We ran DFT (PBE) on ZrGe (Pnma) and found that its ΔE_f is -0.82 eV/atom.
When W2GeSi3 (Amm2) is calculated with MS2 (remark: doubtful: it includes the strain energy of another functional's geometry), the ΔE_f is -0.14 eV/atom.
When Ru4CuAg3 (R-3m) is calculated with DFT (PBEsol), the ΔE_f is 0.51 eV/atom.
When w-indium nitride is calculated with DFT (PBE) (remark: doubtful: it includes the strain energy of another functional's geometry), the ΔE_f is 0.09 eV/atom. In the lab, it shows a formation enthalpy of -4.6 kcal/mol (wurtzite, 298 K).
We ran PET-MAD-S 1.6+D3(BJ) (machine-learned potential) on Rb4B4Se5S7 (P1) and found that its ΔE_f is -0.85 eV/atom.
When a sheet of HfTaPtSe6 (Cm) (1 layer) is calculated with DFT-LDA (remark: doubtful: it includes the strain energy of another functional's geometry), the ΔE_f is -0.68 eV/atom.
We ran LAK on Sn3SSe2 (P-3m1) (remark: doubtful: it includes the strain energy of another functional's geometry) and found that its ΔE_f is -0.28 eV/atom.
When bismuth indate (Pnma) is calculated with DFT (PBEsol) (remark: doubtful: it includes the strain energy of another functional's geometry), the ΔE_f is -1.41 eV/atom.
When BiSbTe3 (R3m) is calculated with PBE+D3, the ΔE_f is -0.20 eV/atom.
When Ru3Ga (I4/mmm) is calculated with DFT-LDA (remark: doubtful: it includes the strain energy of another functional's geometry), the ΔE_f is 0.04 eV/atom.
We ran DFT (PBEsol) on LaSi2TaO8 (I-4m2) and found that its ΔE_f is -2.87 eV/atom.
We ran RPBE on Cu4Zn2HfTiSe8 (C2) (remark: doubtful: it includes the strain energy of another functional's geometry) and found that its ΔE_f is -0.54 eV/atom.
We ran MS2 on HfTi3O8 (I-42m) (remark: doubtful: it includes the strain energy of another functional's geometry) and found that its ΔE_f is -3.27 eV/atom.
When Hf2SSe3 (Pm) is calculated with r²SCAN+D3(BJ), the ΔE_f is -1.65 eV/atom.
When chalcopyrite cadmium germanium arsenide is calculated with r²SCAN+D3(BJ)-ATM, the ΔE_f is -0.14 eV/atom. In experiments on it, the formation enthalpy is -64.8 kJ/mol.
When BiInSe3 (P21/m) is calculated with PBE+D3(BJ), the ΔE_f is -0.44 eV/atom.
We ran DFT (r2SCAN) on KMgSb (P63mc) (remark: doubtful: it includes the strain energy of another functional's geometry) and found that its ΔE_f is -0.54 eV/atom.
When NiZnInBi (P3m1) is calculated with MACE-MPA-0 (machine-learned potential), the ΔE_f is -0.06 eV/atom.
We ran PET-OMAD-S (machine-learned potential) on Bi4SbAs3 (R3m) and found that its ΔE_f is 0.00 eV/atom.
When SnGe2SeTe2 (P3m1) is calculated with DFT (r2SCAN) (remark: doubtful: it includes the strain energy of another functional's geometry), the ΔE_f is -0.15 eV/atom.
We ran PET-MAD-S 1.6+D3(BJ) (machine-learned potential) on In2TeSe (R3m) and found that its ΔE_f is -0.55 eV/atom.
We ran PET-OMAD-S (machine-learned potential) on barium pernitride (C2/c) and found that its ΔE_f is -0.67 eV/atom. In experiments on it, the formation enthalpy is -0.593 eV/atom (298 K).
When a sheet of TaNbMo2S8 is calculated with SevenNet-0 (machine-learned potential), the ΔE_f is -0.97 eV/atom.
We ran PET-MAD-S 1.6 (machine-learned potential) on lithium aluminium hydride (P-43m) and found that its ΔE_f is -0.11 eV/atom. Experimentally, LiAlH4 (P21/c) has a formation enthalpy of -116.3 kJ/mol, or -0.2009 eV/atom (298.15 K).
We ran DFT-LDA on KCoNiIn9 (P-6m2) and found that its ΔE_f is -0.14 eV/atom.
We ran DFT (r2SCAN) on Mg12CdAgIn2 (I4/mmm) (remark: doubtful: it includes the strain energy of another functional's geometry) and found that its ΔE_f is -0.08 eV/atom.
When YVAs4 (Pmn21) is calculated with DFT-LDA, the ΔE_f is -0.60 eV/atom.
We ran MACE-MPA-0+D3(BJ) (machine-learned potential) on LiSbSe2 (P4/nmm) and found that its ΔE_f is -0.66 eV/atom.
We ran DFT-LDA on Ca4SiIBr3 (P-43m) and found that its ΔE_f is -1.36 eV/atom.
We ran PBE+D3(BJ) on Na4B2O5 (C2/c) (remark: doubtful: it includes the strain energy of another functional's geometry) and found that its ΔE_f is -2.15 eV/atom.
We ran DFT (r2SCAN) on Cd4TeS3 (Pm-3m) and found that its ΔE_f is -0.55 eV/atom.
When ZrSn3Se2S6 (C2/m) is calculated with DFT-LDA, the ΔE_f is -0.69 eV/atom.